{"formula": "ZnGaInO4", "sg": "P2/m, No. 10", "case": "Li_Zn–V_Ga, chemically ordered alloy", "xc": "DFT-HSE06", "remark": "Li_Zn–v_Ga(-4) can rearrange into a lower defect; Li_Zn–v_Ga(-4) may not be converged; Li_Zn–v_Ga can rearrange into a lower defect; v_Ga can rearrange into a lower defect", "binding energy (positive if they attract) (Fermi level at the conduction band's bottom) [eV]": -1.16}
{"formula": "Rb2Ni(H2P2O7)2·2H2O", "sg": "P-1, No. 2", "case": "(1 0 0) surface, terminated by O over H", "xc": "r2SCAN+U", "filled surface states above valence top [eV]": 0.19, "tensile surface stress averaged over directions [N/m]": 0.0}
{"formula": "Bi2Ba5O10", "sg": "Cc, No. 9", "xc": "DFT-r2SCAN", "volume [Å³/atom]": 18.5}
{"formula": "NdOCl", "sg": "P4/nmm, No. 129", "case": "Se_Cl", "xc": "r2SCAN with HSE06 band edges", "remark": "4f levels left out", "transition level above valence band (0/-1) [eV]": 2.01, "transition level below conduction band (0/-1) [eV]": 4.06}
{"formula": "BeCd2O3", "sg": "Cmc21, No. 36", "case": "(1 0 0) surface, terminated by O over Cd, from the bulk band edges", "xc": "DFT-r2SCAN", "ionization potential [eV]": 5.74}
{"formula": "In2CuAgS4", "sg": "I-42m, No. 121", "case": "N_S", "xc": "r2SCAN with HSE06 band edges", "remark": "further charges may be stable", "emission width at 300 K (electron capture at charge 0) [eV]": 0.23}
{"formula": "monoclinic Ga2O3", "case": "In_Ga–N_O", "xc": "DFT-r2SCAN", "lowest energy found relative to the nearest pair (charge -1, 3.64 Å apart) [eV]": -0.02}
{"formula": "Sr3Ag2", "sg": "R-3", "case": "(01-12) surface, ending in half a plane of Sr over Sr and Ag", "xc": "DFT-r2SCAN", "work function [eV]": 2.59}
{"formula": "hexagonal InGaO3", "sg": "P63/mmc", "xc": "DFT-r2SCAN", "energy above hull [meV/atom]": 0.0, "cohesive energy [eV/atom]": 4.72, "density [g/cm³]": 6.71}
{"formula": "ScGeTaO6", "sg": "P42nm, No. 102", "case": "V_Sc×, scandium-rich environment", "xc": "DFT-r2SCAN", "formation energy [eV]": 13.33}
{"formula": "VMnAs", "sg": "P4/nmm", "case": "(110) surface, ending in MnAs over V", "xc": "DFT-r2SCAN", "work function [eV]": 4.05}
{"formula": "α-quartz SiO2", "case": "migration of the gallium interstitial, +3 charge state", "xc": "RPA+ on HSE06's orbitals", "remark": "this method missed its lab check", "migration barrier (along [0 0 1]) [eV]": 0.17}